Crystal; Space group; System; Functional; Remark; Result
reaction AlCpI* → AlI* + (Cp)* on Al/Rh-terminated RhAl(110); -; -; rev-vdW-DF2; -; "Al–C distance in the transition state, breaking bond 2.61 Å; ν_imag of the transition state (magnitude, slab frozen) 138 cm-1; Bader charge on the adsorbate in the transition state (net) 0.45 e; ZPE correction to the forward barrier -0.02 eV"
gas-phase release of a singly charged chlorine cation from BFCl⁺ to form BF; -; -; ωB97M-V//ωB97X-D3(BJ); not checked against measurements; dissociation energy at 0 K 8.01 eV
reaction intermediate of Ga(CH3)3 + Al(C2H5)3 → Ga(C2H5)(CH3)2 + Al(C2H5)2(CH3) (ligand exchange, gas phase); -; singlet spin state, old bonds retained alongside the new; ωB97X-D3(BJ); -; "distance between the Al and C atoms that become bonded in the reaction 2.12 Å; Mayer bond order (MBO) of the Al–C bond created during the reaction 0.66"
coherently strained Co on Ni(100); -; -; RPBE; the same calculation in r2SCAN+rVV10 missed its lab check on wetting; "formation energy per atom of monolayer 1 relative to the unstrained bulk metal (negative = wetting) 0.13 eV; energy per unit area to cover the bare substrate with one monolayer taken from the bulk metal 0.34 J m⁻²; first-layer binding energy per atom with respect to isolated gas-phase atoms (positive if bound) 4.22 eV; energy per atom for the first ML to go subsurface, under the outermost substrate layer -0.19 eV"
aqueous [Zn(H3SiO4)(H2O)5]⁺ ion; -; "octahedral, singlet, ligand bound by 1 O, protonated at O ×3; ligand, in any protonation state: silicate"; B3LYP-D4/C-PCM with no outer waters; -; "O–H distance for the bond involving the most positive hydrogen atom 0.971 Å; zero-point energy correction 447.2 kJ/mol; coordination number of zinc 6"
aqueous [MoF2(OH)4]²⁻; -; octahedral, triplet; ωB97M-V/SMD//B3LYP-D4 with 12 explicit outer waters; -; combined IAO charge of all outer-sphere H2O molecules -0.57 e
O adatom on Ru(0001) precovered with 3.9 C atoms per nm²; -; A = 1.02 nm²; r2SCAN+rVV10//rev-vdW-DF2; "the same calculation in rev-vdW-DF2 missed its lab check on clean surfaces; the layer rearranges into a higher form than its reference, and a lower one may exist; the search may have missed a lower arrangement of the layer"; "ΔEf [H2O(g)/H2(g) reference] 0.14 eV; adsorption energy penalty vs. the clean surface (positive = weaker binding) 0.86 eV"
Ni segregated at the Σ5 (210)[001] symmetric tilt grain boundary in bcc Mo; -; areal solute density 1/0.89 nm⁻²; RPBE; the same calculation in r2SCAN missed its lab check; E_seg at the most favorable segregation site, relative to a substitutional site in bulk Mo (negative if bound) -1.37 eV
gaseous Rh(C4H6); -; name: (butadiene)rhodium; binary-encounter-Bethe (BEB) theory on Hartree-Fock orbitals with an ωB97M-V threshold; "not checked against measurements; Hartree-Fock's electronic state may differ from DFT's"; "total electron impact ionisation cross-section at 50 eV 15.3 Å²; total electron impact ionisation cross-section at 70 eV 16.1 Å²; total electron impact ionisation cross-section at 100 eV 15.7 Å²; total electron impact ionisation cross-section at 200 eV 12.5 Å²; total electron impact ionisation cross-section at 500 eV 7.44 Å²; total electron impact ionisation cross-section at 1000 eV 4.53 Å²"
adsorbed BCl on Cu(111); -; -; rev-vdW-DF2; -; "sum of net atomic Bader charges over the adsorbate -0.06 e; ΔWF on adsorption, 0.9 nm² per adsorbate -0.05 eV; ω_max of the adsorbate (harmonic) 913 cm-1"
cleavage of iodine from surface-bound MoI2, with MoI and I both staying adsorbed, on Mo3Si(110) terminated by silicon; -; -; rev-vdW-DF2; this method missed its lab check; forward barrier Ea,fwd, referenced to the adsorbed reactant 0.50 eV
gas-phase dissociation CoCl2(NHMe2) → CoCl2 + HNMe2; -; -; r2SCAN-D4//ωB97X-D3(BJ); not checked against measurements; bond dissociation energy at 0 K 1.33 eV
amorphous Ga2O3 (a-Ga2O3); -; "O atom (bonded to 3 Ga; 3.52 Å from the defect) (the higher in coupling of 2 such) at an O vacancy (charge +2; the missing O was bonded to 3 Ga; nearest metals Ga at 1.9 Å, Ga at 2.0 Å, Ga at 2.1 Å, Ga at 2.7 Å and Ga at 2.9 Å)"; r2SCAN; "such values missed their lab check; a learned potential made the glass"; "C_Q (e²qQ/h) of ¹⁷O 5.83 MHz; quadrupolar asymmetry parameter ηQ 0.53"
InN; P6_3mc, No. 186; Al solute atom at an In lattice site near the I2 SF on (0001), defect charge of 0; r2SCAN; not checked against measurements; "segregation energy at the site closest to the fault plane (negative = bound) 0.031 eV; segregation energy at the lowest-energy site near the fault (negative = bound) 0.001 eV; change in fault energy per 1% of sites, estimated for a dilute random solid solution -0.5 mJ/m²"
amorphous InGaZnO4 (a-InGaZnO4); -; O atom (bonded to 2 In and 1 Ga at 1.81 to 2.10 Å), defect-free, melt-quenched sample 8; r2SCAN; "such values missed their lab check; a learned potential made the glass"; "C_Q (e²qQ/h) of ¹⁷O 5.67 MHz; quadrupolar asymmetry parameter ηQ 0.52"
α-cristobalite SiO2(101) with 4.9 single silanols per nm²; -; "band of the bend of OH bonded to Si (mixed with the motion of the slab's own bonds; Si-O stretch of OH bonded to Si; 2 modes per cell) at the reacting site before the step O-H* + Hf(NEtMe)4 → O-Hf(NEtMe)3* + HNEtMe, 1.6 nm² cell"; rev-vdW-DF2; such values missed their lab check in r2SCAN+rVV10; mean harmonic wavenumber weighted by IR intensity 976 cm-1
Al2O3; R-3c, No. 167; corundum-type, [10-1-1] tensile loading, remaining stresses kept at zero; r2SCAN; -; "relative change in volume ΔV/V0 under 1% tensile strain 0.5 %; relative change in volume ΔV/V0 under 2.5% tensile strain 1.3 %; relative change in volume ΔV/V0 under 5% tensile strain 2.6 %; relative change in volume ΔV/V0 under 7.5% tensile strain 3.9 %; relative change in volume ΔV/V0 under 8.8% tensile strain 4.5 %; relative change in volume ΔV/V0 under 10% tensile strain 5.1 %"
Ge2O≡Si• center near the interface of HfO2/SiO2 with Si0.75Ge0.25(001) coherently strained to Si; -; 0.4 Å into the Si0.75Ge0.25 from interface 4, the lower (001) face of Si0.75Ge0.25 against SiO2, total charge 0, reaction: Si-H + H′2 → Si-H′ + HH′; RPBE + transition-state theory with a kT/h prefactor; "one path at one site in one model; the same calculation in HSE06 missed its lab check"; "log10 kr (s⁻¹, ZPE-corrected, T = 125 °C) -16.1; log10 kr (s⁻¹, ZPE-corrected, T = 400 °C) -4.0"
the aqueous cleavage of the Si-O bond of Si(OSiH3)(OH)2-OSiH3 (a cluster model of SiO2) by NH3; -; 3 further explicit waters, etchant at 1 mol/L, an alternative to the lowest path found, associative path; ωB97M-V/SMD//B3LYP-D4; this method missed its lab check; Gibbs free energy barrier at 25 °C (largest rise from the reactants or any preceding minimum) 124.6 kJ/mol
bare (100)-oriented MgO substrate; -; "etch step *Mg + *OH + HCl(g) → *Mg-Cl + H2O(g) (HCl turning OH into H2O; once the site has reacted with 1 HCl), in-plane cell area of 1.41 nm²"; RPBE//r2SCAN+rVV10; "not checked against measurements; the product is barely a minimum"; "reaction energy from separated reactants to adsorbed products 0.63 eV; desorption energy of the gas-phase product -0.17 eV"
pair of neutral Ne and Pd atoms in vacuum; -; different orbitals for different spins, lowest state found; scalar-relativistic Hartree-Fock; unlike r2SCAN's; "Nα − Nβ at R = 0.2 Å 4; Nα − Nβ at R = 0.25 Å 2; Nα − Nβ at R = 0.3 Å 2; Nα − Nβ at R = 2 Å 2; Nα − Nβ at R = 2.2 Å 2; Nα − Nβ at R = 2.4 Å 2"
monoclinic HfO2; P2_1/c, No. 14; C atom occupying an O lattice site, charge +1, spin 1/2, on the O site with 3 Hf at a mean 2.08 Å, about C1 symmetry, nucleus: Hf with 7 O at 2.04 to 2.24 Å, 3.14 Å from the atom with the most spin; HSE06; the isotropic part lacks core polarization; "A_iso(¹⁷⁷Hf) 25.8 MHz; ¹⁷⁷Hf anisotropic hyperfine parameter b (A∥ = a + 2b) 1.73 MHz"
interstitial N2 molecule in amorphous In-Ga-Zn oxide (In:Ga:Zn = 5:1:6); -; at a site beside a void where it rests at charge 0 as an N2 molecule, with N bonded to Zn at 2.13 Å, and N bonded to In at 2.56 Å, Fermi level at the conduction band minimum, against N2 gas; HISS; "a learned potential made the glass; not checked against measurements; without dispersion; one site in one model"; defect formation energy, q = 0 1.29 eV
diamond (C); -; substitutional Re, BTE-RTA, T = 300 K, q = -1, n_def = 1e20 cm⁻³, carrier-phonon scattering not included; PBEsol (partly with r2SCAN force constants) + T-matrix and Boltzmann transport; "the same calculation in r2SCAN missed its lab check on dopants that give free carriers; from a small supercell, whose images affect the defect strongly"; "vibrational frequency below which modes carry 50% of the phonon heat flux 13 THz; mean free path below which phonons carry 50% of the heat 140 nm"
dissociation of adsorbed Ta(CH3OH)(NH) to adsorbed Ta(NH) and CH3OH on N-terminated ε-TaN(10-11); -; -; rev-vdW-DF2; this method puts whole depositions too far uphill; ΔEr (each adsorbed species calculated separately) -0.15 eV
gas-phase dissociative ionization e⁻ + SiMe(OEt) → SiMe⁺ + OEt + 2 e⁻; -; -; r2SCAN-D4//ωB97X-D3(BJ); "not checked against measurements; a structure keeps a stray imaginary mode"; thermodynamic threshold (T = 0 K) 11.61 eV
adsorbed MoF3 on Si-terminated Mo5Si3(110); -; -; r2SCAN+rVV10//rev-vdW-DF2; the same calculation in rev-vdW-DF2 missed its lab check; "adsorption energy (negative values indicate binding) -3.35 eV; formation energy relative to Mo(s), HF(g) and H2(g) -2.21 eV"
GaH2 + Cl⁻ channel of DEA to gaseous GaH2Cl; -; -; B2GP-PLYP-D3(BJ)//ωB97X-D3(BJ); not checked against measurements; thermodynamic threshold (T = 0 K) 1.04 eV
Al3YN4; Cm, No. 8; Zr atom occupying an Y lattice site, ordered alloy, elemental reference states for all atomic chemical potentials; HSE06; "a lower state may be missing; a hybrid suits this metal reservoir poorly; not checked against measurements"; "defect formation energy with EF halfway between the VBM and CBM -1.30 eV; energetically most favorable charge state, Fermi level halfway between VBM and CBM 1 e; defect formation energy ΔHD,q (q = +1, EF = EV) -3.17 eV"
gaseous FeOBr⁺; -; cation of: bromooxoiron; ωB97M-V//ωB97X-D3(BJ); -; 2S+1 (ground state) 5
gas-phase ion-pair formation e⁻ + Sn(NMe2) → Sn⁺ + NMe2⁻ + e⁻; -; -; CCSD(T)//ωB97X-D3(BJ); not checked against measurements; thermodynamic threshold (T = 0 K) 9.20 eV
AlRu; Pm-3m, No. 221; Al self-interstitial; RPBE; "the same calculation in r2SCAN missed its lab check on diffusion in compounds; its lowest form is Al on Ru's site plus Ru interstitial; a lower path may exist; uses lower magnetic states in which it wasn't relaxed"; "migration barrier 0.35 eV; Q (formation plus migration), stoichiometric crystal at 300 °C 5.41 eV; saddle-point energy relative to the unreconstructed defect 0.22 eV"